Calculated properties

Compound & Space group & System & Method & FWHM of the defect emission band at 300 K [eV] & Huang–Rhys parameter S of the defect center \\
\hline
Mg₃CdS₄ & No. 215 & S-site Sb (SbS) & the study of a defect (r2SCAN, along one configuration coordinate) & 0.40 & 17.6 \\
wurtzite AlN & P63mc & As on N's site & the study of a defect (r2SCAN, along one configuration coordinate) & 0.54 & 8.4 \\